Computed values

hexagonal HfCo2Ga (P6_3/mmc) / MACE-MPA-0 (machine-learned potential) / B0: 165 GPa
Ca2MgCo2 (C2/m) / DFT (PBEsol) / B0: 57 GPa
monoclinic CaMg3C6 (Pm) / DFT (PBEsol) / B0: 84 GPa
tetragonal CdIn2SnP4 (I-42m) / DFT (PBEsol) / B0: 66 GPa
orthorhombic Pd3Au5 (Cmmm) / PET-OMAD-S (machine-learned potential) / B0: 175 GPa
BaMgS2O8 (R-3) / DFT (PBEsol) / B0: 56 GPa
Zr4Sb2AsP (P-3m1) / PET-MAD-S 1.6 (machine-learned potential) / B0: 108 GPa
trigonal KMgSbCl6 (P312) / PET-OMAD-S+D3(BJ) (machine-learned potential) / B0: 21 GPa
orthorhombic Ti3MoCo2 (Cmmm) / EAM (force field) / B0: 133 GPa
monoclinic KAgO2 (P2/m) / SevenNet-l3i5 (machine-learned potential) / B0: 39 GPa
Zr3Ti3Ge2P (P-62m) / PET-OMAD-S (machine-learned potential) / B0: 125 GPa
orthorhombic Co3IrAl3Ga (Pmmm) / r2SCAN meta-GGA / B0: 201 GPa
monoclinic HfZrSnS2Se4 (Cm) / MACE-MPA-0+D3(BJ) (machine-learned potential) / B0: 29 GPa
hexagonal Ru3Ni (P-6m2) / DFT (PBEsol) / B0: 307 GPa
orthorhombic CoPt3Cu5 (Fmm2) / EAM (force field) / B0: 170 GPa
InPd4Bi3 (Imm2) / DFT (PBEsol) / B0: 105 GPa